- the reaction Ru(dmpd)2* → Ru(CH3C(CH2)CHC(CH2)CH2)(dmpd)* + H* on Ru(10-15) precovered with 11.8 H per nm², 1.69 nm² cell, dmpd: 2,4-dimethylpentadienyl: optB88-vdW//rev-vdW-DF2 (remark: the same calculation in rev-vdW-DF2 missed its lab check on clean surfaces' barriers; it binds differently on the clean surface) transition-state energy relative to that on the clean surface, both referenced to the gas phase 2.53 eV
- the reaction CH3CH2I* → CH2CH2I* + H* on Mo(110) precovered with 1.7 C6H6 per nm², 1.75 nm² cell: RPBE//rev-vdW-DF2 (remark: the clean surface's value is doubtful; the saddle is mainly another motion than the bond's breaking; a reactant or product has no intact minimum; the clean surface's cell may differ in width; further bonds break past the saddle) transition-state energy relative to that on the clean surface, both referenced to the gas phase 0.27 eV
- Ir(acac)(CO)2* → Ir(acac)(CO)* + CO* step on iridium (211) bearing 2.2 Si per nm², 1.82 nm² cell, acac: acetylacetonate: RPBE//rev-vdW-DF2 (remark: it binds differently on the clean surface; the top lies below the separated reactants or products) transition-state energy relative to that on the clean surface, both referenced to the gas phase 0.79 eV
- HCOOH* dissociation to COOH* and H* on the Rh(211) surface with 1.7 preadsorbed EtCp ligands per nm², periodic surface cell of 1.78 square nanometres: rev-vdW-DF2 (remark: this method missed its lab check on clean surfaces' barriers; the clean surface's cell may differ in width) transition-state energy relative to that on the clean surface, both referenced to the gas phase 0.01 eV